Calculated properties

Crystal & Symmetry & Functional & Mean distance d$_{avg}$ of the 13 nearest atoms from the Zn site [angstrom] \\
\hline
Au$_{2}$AgCu$_{2}$Zn$_{2}$ & C2/m, #12 & r2SCAN meta-GGA & 2.756 \\